Calculations on Al2ScGaO6 in R3 with DFT-PBEsol yield a lattice parameter a of 4.985 Å, a c-axis lattice parameter of 13.36 Å, a density of 4.586 g/cm3, a mean distance to the closest neighbouring atom of 1.913 Å, a smallest first-neighbour distance of aluminum of 1.885 Å and a maximum first-shell bond length around aluminum of 2.003 Å.

With DFT-PBEsol, we obtain for CuAgMg in Imma (uniaxially strained by +2% along [010]) a lattice parameter a of 4.955 Å, a length of lattice vector b of 5.566 Å, a c-axis lattice parameter of 7.137 Å, a density of 6.605 g/cm3, a mean distance to the closest neighbouring atom of 2.651 Å and a smallest first-neighbour distance of silver of 2.580 Å.

With DFT-PBEsol, we obtain for Li5PCl2 in R-3m (at 6 GPa) a lattice parameter a of 3.909 Å, a c-axis lattice parameter of 26.79 Å, a density of 1.919 g/cm3, a mean distance to the closest neighbouring atom of 2.360 Å and an average P-site bond length (8 nearest neighbors) of 2.301 Å.

Calculations on GeSi2 in Imma with DFT-PBEsol yield a lattice parameter a of 3.893 Å, a length of lattice vector b of 11.68 Å, a c-axis lattice parameter of 5.507 Å, a density of 3.416 g/cm3 and a mean distance to the closest neighbouring atom of 2.368 Å.